First-principles data

When the titanium niobium germanide TiNb5Ge2 (space group Amm2, No. 38) is calculated with PET-MAD-S 1.6 (machine-learned potential), the polycrystalline transverse sound velocity is 1.905 km s⁻¹ and the Debye temperature derived from elastic moduli is 250.3 K.
We ran PET-OMAD-S (machine-learned potential) on ordered Sn0.6Si0.2Ge0.2 (space group R3m, No. 160) and found that its polycrystalline transverse sound velocity is 2.076 km s⁻¹ and its Debye temperature derived from elastic moduli is 224.6 K.
When Ca2Nb4Ir3Pt (space group Amm2) is calculated with r²SCAN, the polycrystalline transverse sound velocity is 2.350 km s⁻¹ and the Debye temperature derived from elastic moduli is 285.7 K.
We ran MACE-MPA-0+D3(BJ) (machine-learned potential) on K2PtI3Br (space group Amm2, No. 38) and found that its polycrystalline transverse sound velocity is 1.280 km s⁻¹ and its Debye temperature derived from elastic moduli is 124.7 K.